We ran r²SCAN+rVV10//rev-vdW-DF2 on NbSi2(11-21) surface [P6422, hexagonal] (outer planes as cut: NbSi2/Si/NbSi/Si at depths of 0.0/0.3/0.4/1.8 Å) (remark: not checked against measurements) and found that its surface energy is 2.85 J/m².
We ran DFT-HSE06 on Fe_Ge in Ge (remark: an unsure finite-size correction; spin-orbit coupling matters here, and is left out; may be too deep; less sure for a partly filled d or f shell; a charge may not be stable; this method missed its lab check) and found that its transition level above valence band (-1/-2) is 0.66 eV and its transition level below conduction band (-1/-2) is 0.10 eV. Measurements on Ge (Fd-3m) find a defect level above the valence band of 0.34 eV (for Fe, double acceptor, first ionization) and a defect level below the conduction band of 0.27 eV (for Fe, second acceptor level of double acceptor).